Simulation summary

* HgZn4BeTe6 (P-421m): G0W0 from r²SCAN (with r²SCAN's spin-orbit coupling added) theoretical G0W0+SOC direct band gap 2.02 eV, theoretical Eg,dir − Eg (G0W0+SOC) 0.00 eV
* Ni2SbTe (P-3m1, #164): r2SCAN meta-GGA G-modulus 22 GPa, E 54 GPa
* Zr8O2N7 (P-3m1, #164): r2SCAN meta-GGA volume per atom 12.1 A^3/atom
* Ba2Fe2OSe2F2 (I4/mmm, #139): HSE06 hybrid DFT theoretical VBM–CBM gap 3.09 eV